Calculated properties

Q: What does BLYP give for the I_Te defect in MgCu2SnTe4 (#111) (1 out of 16) (remark: doubtful: the average over energy may be far from the value at the Fermi level itself, and can even change the other way)?
A: The N(E) within ~0.4 eV of E_F is 0.196 states/eV per atom.

Task: estimate the r²SCAN+SOC result for TaW5Mo4 (#123).
Answer: N(E) within ~0.4 eV of E_F 0.457 states/eV per atom

Q: What does r2SCAN give for the Ga_Ge defect (site 3 of 4) in SnGe2Si4 (#1) (1 out of 8)?
A: The N(E) within ~0.4 eV of E_F is 0.078 states/eV per atom.

Task: estimate the HSE06 result for Fe13Si2 (C2/m).
Answer: N(E) within ~0.4 eV of E_F 0.320 states/eV per atom, spin polarization near the Fermi level -25.46 % and maximum local spin moment 2.918 Bohr magnetons

Task: estimate the HSE06 result for the Hf_Sc defect in ScIrCoIn (#216) (1 out of 8).
Answer: N(E) within ~0.4 eV of E_F 0.439 states/eV per atom

Q: What does r2SCAN give for the Ni_Al defect (11-fold site) in ε-Fe5Al8 (1 out of 16)?
A: The N(E) within ~0.4 eV of E_F is 0.429 states/eV per atom, the spin polarization near the Fermi level is -52.51 %, the total magnetic moment per cell is 18.79 Bohr magnetons and the maximum local spin moment is 2.592 Bohr magnetons.

Q: What does r²SCAN-L give for Ti4ZnN3 (#194)?
A: The N(E) within ~0.4 eV of E_F is 0.477 states/eV per atom.

Task: estimate the r2SCAN result for the In_Zn defect in Sc4RhNi2Zn (#166) (1 out of 4).
Answer: N(E) within ~0.4 eV of E_F 0.619 states/eV per atom

Task: estimate the MS-B86bl result for CaAu4P2 (#136).
Answer: N(E) within ~0.4 eV of E_F 0.207 states/eV per atom

Q: What does HSE06 give for V4SO7 (#44) (intermediate pair)?
A: The N(E) within ~0.4 eV of E_F is 0.008 states/eV per atom, the total magnetic moment per cell is 8 Bohr magnetons and the maximum local spin moment is 1.217 Bohr magnetons.

Q: What does BEEF-vdW give for the P_C defect in Si3C (#187) (1 out of 8)?
A: The N(E) within ~0.4 eV of E_F is 0.138 states/eV per atom.

Q: What does r2SCAN give for the Sn_Tl defect (8-fold site) in shandite-type Pd3Tl2S2 (1 out of 8)?
A: The N(E) within ~0.4 eV of E_F is 0.503 states/eV per atom.

Q: What does MS1 give for the Ga_Si defect (next to 2 Nb, 9 Si and 3 Ta) in TaNb2Si6 (#21) (1 out of 24)?
A: The N(E) within ~0.4 eV of E_F is 0.304 states/eV per atom.

Task: estimate the r²SCAN+rVV10 result for the As_Pb defect in Ag5Pb2O6 (#162) (dopant: As, 25%).
Answer: N(E) within ~0.4 eV of E_F 0.061 states/eV per atom

Q: What does HSE06 give for Pd3Bi2S2 (#12)?
A: The N(E) within ~0.4 eV of E_F is 0.235 states/eV per atom.

Q: What does PBEsol give for Sr4Cu3NiGe2Si2 (#42)?
A: The N(E) within ~0.4 eV of E_F is 0.575 states/eV per atom.